DFT results

According to r²SCAN, Ca$_2$SiO$_3$Cl$_2$ (space group I4/m) has a highest LO frequency of the IR-active modes of 1082 cm-1. At the r2SCAN+U and HSE06 level, Na2Mn2O3 (space group P43212) shows a highest LO frequency of the IR-active modes of 640 cm-1. According to r²SCAN, InSc$_3$S$_6$ (space group R3) has a highest LO frequency of the IR-active modes of 392 cm-1. According to r2SCAN+rVV10 and HSE06, CuAuF5 (space group C2/c) has a highest LO frequency of the IR-active modes of 641 cm-1. At the r²SCAN level, ZrF$_4$ (space group P2$_1$/c) shows a highest LO frequency of the IR-active modes of 665 cm-1. According to r2SCAN and r2SCAN+rVV10, Ba2YGaTe5 (space group Cmc21) has a highest LO frequency of the IR-active modes of 233 cm-1. According to r²SCAN, CuAg$_2$AsO$_4$ (space group P1) has a highest LO frequency of the IR-active modes of 855 cm-1. At the r2SCAN and r2SCAN+rVV10 level, ordered Ba$_{0.5}$Ca$_{0.5}$Te (space group R$\bar{3}$m) shows a highest LO frequency of the IR-active modes of 207 cm-1. According to r²SCAN, Al$_3$O$_3$N (space group R$\bar{3}$m) has a highest LO frequency of the IR-active modes of 999 cm-1. According to r²SCAN, AgAlS2 (space group Pna21) has a highest LO frequency of the IR-active modes of 496 cm-1. According to r2SCAN+U and HSE06, CoK$_3$F$_6$ (space group C2/m) has a highest LO frequency of the IR-active modes of 556 cm-1. At the r2SCAN+U and HSE06 level, magnesium nickel iron oxide (Mg6NiFeO8) (space group Pmmm) shows a highest LO frequency of the IR-active modes of 693 cm-1.